Computed values

compound & space group & theory & energy of mixing from LiH and NaH in the Fm-3m structure [meV/atom] \\
\hline
NaLiH2 & P4/mmm & MS2 & 65.85 \\